| Formula | System | Functional | Remark | Result |
|---|---|---|---|---|
| extra H atom placed interstitially in amorphous In-Ga-Sn-Zn oxide with In:Ga:Sn:Zn = 2:1:1:2 | electron chemical potential at the CBM, ½H2 as the reservoir | DD-PBE0 | a learned potential made the glass; not checked against measurements; some of its traps are shallow in r2SCAN, and may ionise in a larger cell | std. dev. of formation energy over sites, q = -1 0.50 eV |
| interstitial H in a non-crystalline In-Ga-Sn mixed oxide (In:Ga:Sn = 4:1:1 by moles of metal) | electron chemical potential at the CBM, ½H2 as the reservoir | HSE06 (relaxed in HSE06) | a learned potential made the glass; not checked against measurements; some of its traps are shallow in r2SCAN, and may ionise in a larger cell | std. dev. of formation energy over sites, q = -1 0.63 eV |
| interstitial O in amorphous In-Zn oxide (In:Zn = 1:3) | Fermi level at the conduction band minimum, against ½O2 | HISS | a learned potential made the glass; not checked against measurements, and a related check on crystals missed | std. dev. of formation energy over sites, q = -2 0.25 eV |
| amorphous indium magnesium oxide (In:Mg = 5:1 in atomic ratio) with interstitial hydrogen | electron chemical potential at the CBM, ½H2 as the reservoir | HSE06 hybrid DFT | a learned potential made the glass; not checked against measurements | std. dev. of formation energy over sites, q = +1 0.21 eV; standard deviation of E_form across sites for q = -1 (only the hydride included at q = -1) 0.31 eV |